Simulation summary

| formula | symmetry | case | method | remark | result |
|---|---|---|---|---|---|
| As4 Au2 Ba3 Zn2 | #164 | cobalt atom occupying a gold lattice site, 1 in every 6 substituted | DFT-PBEsol | doubtful: the moment doesn't fit the electron count, so bands are partly filled on this k-mesh | total spin moment m$_s$ of the cell 1.503 μ_B; maximum local spin moment 1.151 μ_B |
| In2 P2 Ra1 | #194 | lead atom occupying an indium lattice site, 1 in every 12 substituted | DFT-r2SCAN | doubtful | total spin moment m$_s$ of the cell 0.337 μ_B; maximum local spin moment 0.047 μ_B |
| α-NiMoO4 | C2/m | Si substituting for Ni (site 2 of 2), 1 in 4 | DFT-r2SCAN | doubtful | total spin moment m$_s$ of the cell 4 μ_B; maximum local spin moment 1.616 μ_B |
| hexagonal MoTe$_2$ | - | vanadium atom occupying a molybdenum lattice site, 1 in every 8 substituted | DSH | - | total spin moment m$_s$ of the cell 1 μ_B; maximum local spin moment 1.996 μ_B |
| Hf1 In2 O7 Si1 | #8 | lead atom occupying an indium lattice site, 1 in every 6 substituted | DFT-PBEsol | - | total spin moment m$_s$ of the cell 0.998 μ_B; maximum local spin moment 0.213 μ_B |
| cubic double perovskite Sr$_2$AlNbO$_6$ | - | gallium atom occupying a niobium lattice site, 1 in every 4 substituted | DFT-r2SCAN | doubtful | total spin moment m$_s$ of the cell 2 μ_B |
| Cu2ZnGeTe4 | I-42m | Mn substituting for Ge, 1 in 4 | mBEEF | doubtful: the moment doesn't fit the electron count, so bands are partly filled on this k-mesh | total spin moment m$_s$ of the cell 3.873 μ_B; maximum local spin moment 4.226 μ_B |
| Fe1 H6 Th1 | #166 | lutetium atom occupying a thorium lattice site, 1 in every 4 substituted | DFT-PBEsol | - | total spin moment m$_s$ of the cell 0.999 μ_B; maximum local spin moment 0.369 μ_B |
| trirutile Ta$_2$VO$_6$ | - | platinum atom occupying a tantalum lattice site, 1 in every 8 substituted | vdW-DF2 | not the ground state; doubtful: the moment doesn't fit the electron count, so bands are partly filled on this k-mesh | total spin moment m$_s$ of the cell 10.33 μ_B; maximum local spin moment 2.195 μ_B |
| MgCu2SiS4 | Pmn21 | W substituting for Mg, 1 in 4 | PBEsol+U | - | total spin moment m$_s$ of the cell 2 μ_B; maximum local spin moment 0.792 μ_B |
| K1 Tl1 | #194 | lead atom occupying a thallium lattice site (site 1 of 2), 1 in every 16 substituted | r2SCAN+rVV10 | doubtful | total spin moment m$_s$ of the cell 0.000 μ_B; maximum local spin moment 0.114 μ_B |
| K2AgSb | Cmcm | Se substituting for Sb, 12.5% Se | TASK | doubtful | total spin moment m$_s$ of the cell 1 μ_B |